Relaxed structures from a DFT study of interstitial Ag at the perfect screw dislocation in ZnS (F-43m)

They can include metastable forms and reference structures, such as a clean host or a free molecule. Learned potentials proposed many of the starting structures, and made any amorphous part.

The defect in the dipole's cell (AgS288Zn288, net moment 1 μB), relaxed in r2SCAN:
577
Lattice="20.1315 -18.6379 1.9058 19.5898 18.6379 -1.9058 0 0 15.2456" pbc="T T T"
Zn 13.949 9.629 -0.703
Zn 27.173 9.755 -0.734
S 13.95 11.952 -0.677
Zn 24.966 6.637 -0.61
S 18.358 8.899 -0.551
S 24.972 8.97 -0.587
S 22.771 5.844 -0.513
Zn 18.355 6.568 -0.521
Zn 20.551 9.701 -0.51
Zn 16.134 12.759 -0.477
S 20.547 12.031 -0.417
Zn 22.738 12.834 -0.438
S 16.099 15.082 -0.257
S 22.7 15.162 -0.225
Zn 18.278 15.894 -0.176
S 1.893 -0.386 0.141
S 35.084 -0.477 0.192
Zn 37.247 0.347 0.177
Zn 4.068 0.427 0.202
Zn 25.158 -2.686 0.28
Zn 11.921 -2.746 0.399
S 8.474 -0.348 0.401
S 4.031 2.749 0.437
S 29.643 -3.465 0.54
Zn 6.22 3.535 0.614
Zn 32.704 3.431 0.702
S 6.221 5.862 0.664
Zn 29.65 -5.816 0.755
S 32.704 5.779 0.808
Zn 8.43 6.604 0.885
Zn 10.627 9.705 0.941
Zn 28.278 6.636 1.045
Zn 9.791 -5.76 1.128
S 10.655 2.676 1.067
S 30.467 2.77 1.069
S 12.85 5.774 1.121
S 28.278 8.97 1.142
Zn 10.638 0.35 1.159
S 15.058 8.867 1.218
S 7.586 -6.548 1.308
Zn 31.891 -2.887 1.322
Zn 12.864 3.438 1.272
S 26.079 5.862 1.28
Zn 15.055 6.538 1.28
Zn 23.862 9.737 1.332
S 9.807 -3.428 1.358
Zn 26.076 3.533 1.368
S 19.47 5.805 1.391
Zn 21.663 6.606 1.393
S 21.667 8.938 1.387
Zn 17.251 9.661 1.352
S 17.249 11.99 1.425
S 23.861 12.069 1.444
S 17.285 2.671 1.452
S 23.886 2.74 1.504
Zn 19.475 3.474 1.51
Zn 19.437 12.794 1.5
Zn 5.292 -2.66 1.624
S 15.129 -0.465 1.572
S 28.194 -0.395 1.662
Zn 17.314 0.342 1.666
Zn 23.908 0.415 1.722
S 19.4 15.12 1.706
Zn 21.581 15.932 1.707
S 21.73 -0.395 1.757
S 19.659 -3.52 2.063
Zn 15.256 -2.769 2.076
Zn 21.842 -2.715 2.086
S 5.174 -0.355 2.091
S 38.322 -0.426 2.079
Zn 33.945 0.302 2.128
Zn 0.779 0.386 2.07
S 26.265 -3.474 2.238
S 31.899 -0.711 2.163
Zn 30.165 0.765 2.241
Zn 19.749 -15.16 2.313
S 17.512 -6.644 2.348
Zn 19.702 -5.847 2.289
S 13.084 -3.559 2.31
Zn 7.343 0.451 2.309
S 17.56 -15.963 2.363
S 19.741 -12.83 2.425
Zn 21.935 -12.035 2.438
S 21.934 -9.703 2.424
Zn 17.518 -8.974 2.448
S 24.119 -6.584 2.361
Zn 28.456 -2.693 2.357
Zn 15.318 -12.091 2.538
Zn 24.131 -8.916 2.491
Zn 26.319 -5.807 2.472
S 33.83 2.633 2.545
S 7.335 2.767 2.531
S 15.32 -9.758 2.583
Zn 13.104 -5.873 2.553
S 28.555 -9.699 2.679
S 30.753 -6.597 2.717
Zn 31.606 6.611 2.736
S 9.539 5.812 2.82
Zn 10.897 -8.912 2.87
Zn 9.539 3.477 2.927
S 11.738 8.907 2.875
S 10.899 -6.577 2.988
Zn 29.346 3.655 2.971
S 29.367 5.953 2.969
Zn 11.745 6.572 2.998
Zn 32.974 -5.922 3.129
Zn 13.95 9.638 3.111
Zn 27.175 9.761 3.075
S 13.957 11.961 3.138
Zn 6.469 -5.777 3.243
S 11.81 -0.522 3.215
S 13.971 2.645 3.21
S 16.166 5.765 3.2
Zn 24.97 6.641 3.195
S 24.976 8.973 3.222
S 32.952 -3.618 3.318
S 27.177 2.778 3.28
Zn 16.169 3.433 3.336
S 22.776 5.843 3.297
Zn 18.36 6.565 3.288
S 18.366 8.896 3.259
Zn 20.558 9.697 3.298
Zn 16.143 12.76 3.332
Zn 8.596 -2.617 3.413
Zn 13.986 0.304 3.429
S 20.589 2.709 3.43
Zn 22.776 3.512 3.404
S 20.556 12.028 3.391
Zn 22.746 12.831 3.369
S 6.426 -3.442 3.48
S 16.112 15.083 3.547
Zn 35.108 -2.778 3.572
S 18.438 -0.426 3.602
Zn 20.62 0.381 3.642
Zn 27.095 0.455 3.569
S 22.708 15.16 3.58
Zn 18.289 15.893 3.631
S 24.953 -0.379 3.676
Zn 18.548 -2.744 3.947
S 16.369 -3.547 4
S 22.95 -3.492 4.025
S 1.893 -0.388 3.951
Zn 37.185 0.339 4.014
Zn 4.067 0.428 4.012
Zn 25.136 -2.69 4.099
S 35.003 -0.467 4.053
S 20.864 -15.925 4.205
S 20.811 -6.614 4.208
Zn 16.408 -5.869 4.25
Zn 23.003 -5.819 4.246
Zn 11.924 -2.743 4.21
S 8.477 -0.347 4.21
S 4.031 2.75 4.249
Zn 16.434 -15.2 4.297
Zn 23.052 -15.123 4.253
S 23.047 -12.793 4.346
Zn 18.628 -12.072 4.339
Zn 20.823 -8.944 4.323
S 16.432 -12.863 4.424
S 18.628 -9.739 4.35
S 25.248 -9.674 4.413
S 14.217 -6.645 4.449
S 27.447 -6.562 4.408
S 29.632 -3.411 4.354
Zn 6.22 3.537 4.425
Zn 25.244 -12.006 4.462
Zn 14.219 -8.97 4.501
Zn 32.734 3.493 4.492
S 6.224 5.865 4.476
Zn 27.453 -8.901 4.558
Zn 29.648 -5.758 4.574
S 32.718 5.829 4.613
S 12.008 -9.693 4.749
Zn 8.432 6.61 4.696
Zn 10.633 9.719 4.746
Zn 30.195 0.676 4.767
Zn 9.793 -5.755 4.939
S 10.657 2.678 4.877
S 30.474 2.97 4.873
S 12.852 5.774 4.929
Zn 28.256 6.691 4.909
Zn 10.64 0.352 4.969
S 15.066 8.863 5.022
S 28.273 9.013 4.974
S 7.588 -6.541 5.118
Zn 31.77 -2.656 5.145
Zn 12.866 3.438 5.082
S 26.069 5.887 5.102
Zn 15.058 6.535 5.088
Zn 23.865 9.738 5.143
S 9.809 -3.423 5.169
Zn 26.057 3.559 5.185
S 19.473 5.804 5.203
Zn 21.666 6.606 5.203
S 21.671 8.938 5.199
Zn 17.258 9.66 5.16
S 17.26 11.988 5.23
S 17.287 2.672 5.264
S 23.876 2.748 5.324
Zn 19.477 3.474 5.322
S 23.863 12.071 5.257
Zn 19.447 12.792 5.307
Zn 5.3 -2.661 5.431
S 15.131 -0.462 5.384
S 28.192 -0.326 5.5
Zn 17.316 0.343 5.479
S 19.416 15.118 5.509
Zn 21.594 15.932 5.513
S 21.712 -0.394 5.582
Zn 23.882 0.424 5.568
S 19.655 -3.519 5.878
Zn 15.258 -2.766 5.888
Zn 21.837 -2.714 5.903
S 5.18 -0.356 5.897
S 38.321 -0.427 5.882
Zn 0.778 0.387 5.876
S 26.267 -3.457 6.05
Zn 33.828 0.327 5.99
Zn 19.748 -15.164 6.124
Zn 19.704 -5.844 6.102
S 13.085 -3.554 6.123
Zn 28.44 -2.617 6.145
Zn 7.348 0.452 6.117
S 17.559 -15.966 6.175
S 19.741 -12.831 6.237
Zn 21.935 -12.034 6.25
S 21.936 -9.702 6.235
S 17.515 -6.638 6.16
S 24.124 -6.579 6.172
S 31.624 -0.448 6.152
Zn 15.336 -12.069 6.346
Zn 17.527 -8.966 6.259
Zn 24.133 -8.911 6.303
Zn 26.323 -5.792 6.283
S 33.835 2.66 6.337
S 7.337 2.768 6.341
S 15.329 -9.74 6.394
Zn 13.107 -5.867 6.367
S 28.561 -9.692 6.489
S 30.762 -6.582 6.516
S 9.541 5.813 6.63
Zn 31.602 6.611 6.553
Zn 10.9 -8.896 6.688
Zn 9.54 3.478 6.737
S 11.741 8.907 6.679
S 10.901 -6.564 6.803
Zn 29.327 3.643 6.801
S 29.366 5.947 6.802
Zn 11.747 6.573 6.805
Zn 32.965 -5.843 6.905
Zn 13.951 9.647 6.899
Zn 27.169 9.777 6.91
S 13.96 11.972 6.899
S 11.81 -0.52 7.026
S 13.971 2.646 7.021
S 16.167 5.766 7.011
Zn 24.962 6.653 7.019
S 24.972 8.983 7.042
Zn 6.471 -5.776 7.056
S 32.941 -3.518 7.057
S 27.158 2.809 7.097
Zn 16.169 3.434 7.147
S 22.771 5.849 7.114
Zn 18.361 6.566 7.099
S 18.366 8.897 7.071
Zn 20.559 9.698 7.11
Zn 16.147 12.764 7.13
Zn 8.597 -2.616 7.225
Zn 13.986 0.306 7.24
S 20.585 2.712 7.247
Zn 22.77 3.52 7.224
S 20.556 12.029 7.205
Zn 22.746 12.832 7.182
S 6.427 -3.44 7.292
S 16.133 15.088 7.331
Zn 35.124 -2.761 7.363
S 18.433 -0.426 7.42
Zn 27.118 0.488 7.382
S 22.708 15.161 7.395
Zn 18.309 15.896 7.429
S 24.975 -0.36 7.501
Zn 20.613 0.385 7.467
S 16.368 -3.547 7.814
S 22.957 -3.484 7.838
Zn 18.547 -2.743 7.762
S 35.003 -0.454 7.834
S 1.905 -0.387 7.751
Zn 37.189 0.349 7.806
Zn 4.077 0.428 7.818
Zn 25.141 -2.673 7.911
S 20.864 -15.925 8.017
S 20.816 -6.61 8.02
Zn 11.924 -2.741 8.024
S 8.477 -0.346 8.021
Zn 16.444 -15.193 8.104
Zn 23.052 -15.122 8.064
Zn 20.826 -8.941 8.135
Zn 16.408 -5.869 8.063
Zn 23.008 -5.813 8.057
S 29.655 -3.436 8.141
S 4.033 2.75 8.059
S 16.434 -12.858 8.234
S 23.047 -12.793 8.158
Zn 18.631 -12.068 8.151
S 18.632 -9.736 8.162
S 25.248 -9.674 8.224
S 27.448 -6.565 8.217
Zn 30.497 0.383 8.247
Zn 6.222 3.535 8.236
Zn 25.244 -12.006 8.273
Zn 14.22 -8.971 8.314
S 14.217 -6.645 8.261
Zn 32.713 3.452 8.277
S 6.223 5.862 8.287
Zn 27.453 -8.903 8.367
Zn 29.652 -5.773 8.379
S 32.704 5.79 8.421
S 30.498 2.705 8.546
Zn 8.431 6.603 8.506
S 12.008 -9.694 8.564
Zn 10.632 9.698 8.556
S 10.657 2.679 8.688
S 12.851 5.775 8.739
Zn 28.259 6.679 8.737
Zn 9.794 -5.751 8.756
Zn 10.64 0.352 8.781
S 15.058 8.872 8.824
S 28.274 9.002 8.796
S 7.586 -6.529 8.94
Zn 12.866 3.439 8.893
S 26.064 5.895 8.923
Zn 15.056 6.542 8.895
S 9.809 -3.42 8.984
Zn 31.807 -2.734 8.969
Zn 26.049 3.57 9.003
S 19.469 5.808 9.017
Zn 21.661 6.61 9.02
S 21.666 8.942 9.015
Zn 17.252 9.664 8.968
Zn 23.86 9.742 8.963
S 17.251 11.993 9.038
S 17.283 2.673 9.078
S 23.873 2.753 9.141
Zn 19.473 3.477 9.138
S 23.859 12.074 9.074
Zn 19.44 12.795 9.118
Zn 5.3 -2.662 9.245
S 15.127 -0.463 9.197
S 28.353 -0.329 9.21
Zn 17.311 0.345 9.294
S 19.408 15.122 9.323
Zn 21.589 15.933 9.327
S 21.723 -0.39 9.399
Zn 23.895 0.429 9.388
S 19.658 -3.518 9.69
Zn 15.256 -2.767 9.701
Zn 21.841 -2.711 9.715
S 5.18 -0.356 9.709
S 38.35 -0.422 9.661
Zn 0.802 0.392 9.674
Zn 33.885 0.308 9.796
Zn 19.75 -15.161 9.937
Zn 19.704 -5.845 9.913
S 13.084 -3.557 9.936
S 26.287 -3.452 9.854
Zn 28.464 -2.625 9.913
S 31.717 -0.533 9.915
Zn 7.348 0.45 9.929
S 17.558 -15.961 9.986
S 19.742 -12.829 10.05
S 21.938 -9.699 10.047
S 17.514 -6.643 9.972
S 24.13 -6.574 9.983
Zn 21.936 -12.032 10.061
Zn 17.521 -8.973 10.07
Zn 24.135 -8.908 10.113
Zn 26.331 -5.79 10.091
S 33.827 2.645 10.14
Zn 15.322 -12.088 10.157
S 15.323 -9.755 10.204
Zn 13.106 -5.87 10.18
S 7.336 2.766 10.153
S 28.558 -9.7 10.299
S 30.766 -6.608 10.322
S 9.539 5.809 10.442
Zn 31.601 6.581 10.361
Zn 10.899 -8.903 10.503
Zn 9.54 3.475 10.549
Zn 29.388 3.497 10.508
S 11.738 8.899 10.494
S 10.901 -6.57 10.617
S 29.391 5.83 10.574
Zn 11.745 6.566 10.618
Zn 32.986 -5.931 10.703
Zn 13.952 9.628 10.719
Zn 27.17 9.765 10.729
S 13.957 11.95 10.728
S 33.017 -3.621 10.814
S 11.807 -0.522 10.838
S 13.968 2.646 10.833
S 16.161 5.771 10.821
Zn 24.958 6.652 10.839
Zn 6.467 -5.773 10.878
S 27.185 2.776 10.88
S 22.767 5.85 10.929
Zn 18.355 6.57 10.912
S 18.358 8.902 10.882
S 24.969 8.982 10.858
Zn 20.551 9.702 10.923
Zn 16.142 12.756 10.946
Zn 8.594 -2.617 11.04
Zn 16.165 3.438 10.959
Zn 22.767 3.522 11.038
S 20.546 12.033 11.018
Zn 22.738 12.834 10.997
S 6.423 -3.439 11.11
Zn 13.982 0.306 11.053
Zn 27.211 0.457 11.104
S 20.583 2.712 11.06
Zn 35.167 -2.773 11.16
S 18.434 -0.426 11.231
S 16.122 15.08 11.157
S 22.699 15.163 11.211
Zn 18.298 15.895 11.249
S 25.042 -0.361 11.291
Zn 20.614 0.385 11.279
S 16.368 -3.551 11.625
S 22.969 -3.481 11.647
Zn 18.546 -2.744 11.574
S 35.104 -0.464 11.601
S 1.903 -0.386 11.563
Zn 4.077 0.427 11.631
Zn 37.262 0.359 11.594
Zn 25.155 -2.676 11.714
S 20.867 -15.922 11.828
S 20.818 -6.609 11.831
Zn 11.921 -2.744 11.835
S 8.474 -0.347 11.835
Zn 16.435 -15.198 11.916
Zn 23.055 -15.12 11.875
Zn 20.824 -8.94 11.945
Zn 16.405 -5.874 11.873
Zn 23.011 -5.811 11.867
S 29.683 -3.468 11.933
S 4.033 2.749 11.871
S 16.429 -12.862 12.046
S 23.048 -12.791 11.969
Zn 18.626 -12.07 11.962
S 18.629 -9.737 11.973
S 25.246 -9.676 12.035
S 27.447 -6.574 12.026
Zn 30.55 0.363 11.977
Zn 6.222 3.534 12.048
Zn 25.244 -12.007 12.084
Zn 14.214 -8.984 12.124
S 14.214 -6.656 12.072
Zn 32.724 3.432 12.094
S 6.222 5.86 12.098
Zn 27.452 -8.911 12.178
Zn 29.654 -5.797 12.181
S 32.704 5.773 12.235
Zn 8.43 6.6 12.319
S 12.004 -9.721 12.373
S 30.511 2.663 12.353
Zn 10.629 9.691 12.37
S 10.655 2.677 12.501
Zn 28.29 6.607 12.516
Zn 9.791 -5.757 12.569
Zn 10.638 0.35 12.594
S 12.849 5.773 12.554
S 15.055 8.868 12.647
S 28.283 8.946 12.593
Zn 31.899 -2.868 12.681
Zn 12.864 3.438 12.706
S 26.077 5.867 12.722
Zn 15.054 6.539 12.711
S 7.585 -6.54 12.755
S 9.807 -3.426 12.796
Zn 26.073 3.541 12.793
S 19.465 5.808 12.827
Zn 21.656 6.611 12.832
S 21.661 8.942 12.826
Zn 17.249 9.663 12.785
Zn 23.854 9.741 12.774
S 17.281 2.673 12.888
S 23.887 2.744 12.942
Zn 19.47 3.478 12.949
S 17.243 11.993 12.859
S 23.855 12.073 12.884
Zn 19.432 12.796 12.934
S 15.125 -0.466 13.008
S 28.397 -0.348 13.007
Zn 5.292 -2.66 13.06
Zn 17.308 0.344 13.103
S 19.396 15.123 13.144
Zn 21.578 15.933 13.144
S 21.741 -0.391 13.199
Zn 23.921 0.418 13.171
S 31.962 -0.68 13.374
S 19.662 -3.518 13.499
Zn 15.253 -2.771 13.511
Zn 21.846 -2.712 13.523
S 5.174 -0.355 13.525
S 38.351 -0.423 13.486
Zn 0.803 0.391 13.493
Zn 34.019 0.322 13.559
Zn 19.751 -15.156 13.749
Zn 19.703 -5.846 13.723
S 13.082 -3.564 13.746
S 26.293 -3.459 13.661
Zn 28.474 -2.66 13.688
Zn 7.343 0.449 13.744
S 17.561 -15.956 13.798
S 17.513 -6.645 13.783
S 24.129 -6.576 13.793
S 19.741 -12.826 13.86
Zn 21.936 -12.031 13.872
S 21.937 -9.699 13.858
Zn 17.518 -8.975 13.882
Zn 24.134 -8.909 13.924
Zn 26.332 -5.798 13.9
Zn 15.319 -12.093 13.97
S 15.32 -9.76 14.017
Zn 13.102 -5.879 13.989
S 33.82 2.637 13.971
S 7.335 2.766 13.966
S 28.555 -9.704 14.111
S 30.76 -6.614 14.139
Zn 31.597 6.568 14.173
Zn 10.896 -8.922 14.311
S 9.538 5.809 14.255
S 11.735 8.902 14.311
S 10.898 -6.586 14.425
Zn 29.397 3.427 14.351
Zn 9.538 3.475 14.362
S 29.398 5.785 14.384
Zn 11.744 6.568 14.433
Zn 32.983 -5.95 14.538
S 11.807 -0.524 14.65
S 13.968 2.645 14.645
S 16.161 5.769 14.636
Zn 6.463 -5.773 14.685
S 32.987 -3.647 14.67
S 27.184 2.754 14.691
Zn 16.165 3.436 14.771
Zn 22.776 3.514 14.839
S 6.421 -3.439 14.919
Zn 8.592 -2.618 14.85
Zn 13.982 0.304 14.864
Zn 27.207 0.445 14.889
S 20.588 2.71 14.865
Zn 35.136 -2.79 14.984
S 18.437 -0.427 15.036
S 25.037 -0.373 15.09
Zn 20.618 0.382 15.076
Ag 30.39 -0.705 15.23
S 16.367 -3.552 15.435
Zn 18.546 -2.745 15.382
S 22.969 -3.485 15.456
S 20.867 -15.922 15.639
S 20.815 -6.611 15.642
Zn 16.428 -15.198 15.734
Zn 23.054 -15.121 15.686
Zn 16.403 -5.876 15.684
Zn 23.008 -5.815 15.678
S 23.047 -12.793 15.78
Zn 18.625 -12.071 15.774
S 18.628 -9.738 15.785
S 25.244 -9.678 15.847
Zn 20.823 -8.942 15.757
S 27.44 -6.576 15.841
S 16.428 -12.863 15.859
Zn 25.244 -12.009 15.895
Zn 14.21 -8.988 15.936
S 14.212 -6.659 15.883
Zn 27.449 -8.913 15.99
S 12.002 -9.731 16.184
